Simulation summary

r²SCAN gives AlTi3N2 (space group P63/mmc) a ρ_ph(300 K) along the best-conducting direction (r2SCAN) of 61.36 uOhm cm.

r²SCAN gives lanthanum oxysulfate (space group C2/c) a ΔH_f of -2.97 eV atom⁻¹.

r²SCAN+rVV10 predicts that the (311) surface plane of Zr2LiS4 (space group Fd-3m) has a γ_surf of 0.85 J m⁻².

r²SCAN+U predicts that Ni9ZnO10 (space group P-1) (remark: without LO-TO splitting) has an ω_max(Γ) of 547 cm⁻¹.

r²SCAN+rVV10 gives GaNdTe2 (space group R-3m) (temperature: 300) (remark: without scattering by electrons) a max. principal κ_L (300 K, BTE, r2SCAN) of 1.35 W/(m·K), a Tr(κ_L)/3 of the isotopically pure material at 300 K (BTE, r2SCAN functional) of 1.28 W/(m·K), an aa component of the lattice thermal conductivity tensor at 300 K (BTE with r2SCAN force constants) of 1.35 W/(m·K), a lattice thermal conductivity along the b axis at 300 K (BTE, r2SCAN) of 1.35 W/(m·K) and a κ_L along c at 300 K (r2SCAN-BTE) of 1.11 W/(m·K).

r²SCAN predicts that Al3ZnSc4 (space group Im-3m) has a G-modulus of 50 GPa and a Young's modulus of 124 GPa.

r²SCAN gives Hf2ZrN (space group Cmmm) (no spin) a cell volume per atom of 17.6 Å^3/atom.

r²SCAN predicts that Co2Mn5 (space group R-3m) has a magnetic moment of 0.00 μ_B/atom.